First-principles data

4H-silicon carbide, boron–phosphorus complex (B$_{\mathrm{C}}$–P$_{\mathrm{Si}}$), ground-state structure at each charge state q by r2SCAN meta-GGA (remark: not checked against measurements) => lowest principal elastic dipole moment at charge +1 and E$_F$ = E$_v$ (positive sign: defect expands the lattice) -1.2 eV, P$_2$ (principal elastic dipole components ordered P$_1$ ≤ P$_2$ ≤ P$_3$, positive = expansive), q = +1, E$_F$ = E$_{VBM}$ 3.9 eV, largest principal elastic dipole component, q = +1, Fermi level referenced to and set at the VBM (positive sign for lattice dilation) 7.5 eV
m-hafnia, carbon–copper complex (C$_{\mathrm{O}}$–Cu$_{\mathrm{i}}$), ground-state structure at each charge state q by r2SCAN meta-GGA (remark: not checked against measurements) => lowest principal elastic dipole moment at charge -1 and E$_F$ = E$_v$ (positive sign: defect expands the lattice) 12.0 eV, P$_2$ (principal elastic dipole components ordered P$_1$ ≤ P$_2$ ≤ P$_3$, positive = expansive), q = -1, E$_F$ = E$_{VBM}$ 13.9 eV, largest principal elastic dipole component, q = -1, Fermi level referenced to and set at the VBM (positive sign for lattice dilation) 22.0 eV